DFT results

We ran HISS on a neutral lanthanum vacancy defect (VLa) in Ca₂LaN₂ in R-3m (supercell of 35 atoms) and found that its DOS within ~0.4 eV of EF is 0.147 states/eV per atom. We ran r2SCAN on a neutral manganese antisite on the chromium site (MnCr) in CrInMn₂N in Cmmm (supercell of 30 atoms) (remark: doubtful: the cell may not be fully relaxed) and found that its DOS within ~0.4 eV of EF is 0.570 states/eV per atom, its spin polarization near the Fermi level is 3.37 %, its net spin magnetic moment per cell is 0.211 μB and its largest single-site spin moment (m_max) is 3.393 μB. When a neutral Hg vacancy (site 4 of 5) in Be2Hg5Te7 in Cm (42-atom cell) is calculated with WC (remark: doubtful: the moment doesn't fit the electron count, so bands are partly filled on this k-mesh), the net spin magnetic moment per cell is 0.665 μB and the largest single-site spin moment (m_max) is 0.043 μB. We ran r2SCAN+rVV10 on CrSb₃Se₈ in R-3m and found that its DOS within ~0.4 eV of EF is 0.291 states/eV per atom, its spin polarization near the Fermi level is -2.12 % and its largest single-site spin moment (m_max) is 2.893 μB. When Ca2RhZn3 in R-3m is calculated with HSE06, the DOS within ~0.4 eV of EF is 0.454 states/eV per atom. When an Ag₃Cu₂(110) slab in P4mm (film thickness 4.0 Å) is calculated with r2SCAN, the average nearest-neighbour interatomic distance is 2.602 Å, the vertical distance between the film's topmost and bottommost nuclei is 2.620 Å and the minimum distance between any two atoms is 2.435 Å. We ran PBEsol on antimony at the sulfur position (SbS) in ordered MgS₀.₂Se₀.₈ in Immm (1 in every 7 substituted) and found that its computed width of the largest electronic gap close to EF is 0.962 eV and its computed E_LUMO − E_HOMO is 0.218 eV. We ran HSE06 on an Ir₂NbSb₂Y(110) slab in Pmn2₁ (film thickness 8.0 Å) and found that its computed lowest direct bandgap is 0.512 eV.